DFT results

## amorphous HfO2 film on amorphous Al2O3, O atom (bonded to 1 Al at 1.74 Å and 2 Hf at 2.07 to 2.12 Å; 2.3 Å from the defect's centre; 0.5 Å into the amorphous Al2O3 from the interface) at an O vacancy (charge 0; 1.9 Å into the amorphous Al2O3 from the interface) in a stack
r²SCAN ΔSCF on HSE06 geometries results
remark: atoms' shifts narrowly missed their lab check; one small model of the interface
defect-induced shift in the O 1s binding energy of the same atom: 0.17 eV

## amorphous In-Ga-O with In:Ga = 3:1, O atom (of those within 4 Å) whose 1s level changes most at an O vacancy (charge 0)
r²SCAN ΔSCF results
remark: not checked against measurements; a learned potential made the glass; some sites may ionize in a larger cell; some sites aren't minima in HSE06; some sites include a lasting rearrangement of the glass
O 1s ⟨ΔEb⟩ over 14 sites (zero at the mean O binding energy of the film without defects): -0.21 eV
O 1s core-level shift (CLS) from the mean O 1s BE of the defect-free film, minimum across 14 sites: -1.50 eV
O 1s binding energy minus its mean over O atoms in the defect-free film, highest of 14 sites: 0.22 eV
1-standard-deviation spread of the O 1s XPS chemical shift over 14 sites: 0.44 eV
ΔEB(O 1s) averaged over the 5 sites with a first coordination shell of 2 In and 1 Ga, measured from the mean O value in the film without defects: -0.20 eV
avg. ΔBE(O 1s) (4 sites bonded to 3 In, vs. mean O BE of the defect-free film): -0.54 eV

## beta-gallium(III) oxide (space group C2/m, monoclinic), C in an interstitial position, charge +2, atom: O with 1 C at 1.31 Å and 1 Ga at 1.99 Å, 1.3 Å from the defect
HSE06 ΔSCF on r²SCAN geometries results
remark: such values missed their lab check
ΔEB(O 1s) relative to the same site in the perfect lattice: 3.25 eV
O 1s core-level binding energy shift relative to the average over O sites in the perfect crystal: 3.01 eV

## Al2O3 on 4H-SiC(0001), O atom (bonded to 3 Al at 1.78 to 1.81 Å; 1.7 Å into the amorphous Al2O3 from the interface at the C face (000-1) of 4H-SiC) in a stack
HSE06 ΔSCF results
remark: atoms' shifts narrowly missed their lab check; one small model of the interface
O 1s binding energy shift relative to the average inside the amorphous Al2O3: 0.23 eV